Q: What does PBEsol+D3 give for CdSnBr6 [R-3]?
A: The calculated band gap is 0.86 eV.